BaHg (Pm-3m), r2SCAN structure by DFT-PBEsol -> areal ballistic conductance for transport normal to the (001) plane 0.475 ×10¹⁵ S/m², areal ballistic conductance for transport normal to the (110) plane 0.509 ×10¹⁵ S/m², areal ballistic conductance for transport normal to the (111) plane 0.533 ×10¹⁵ S/m²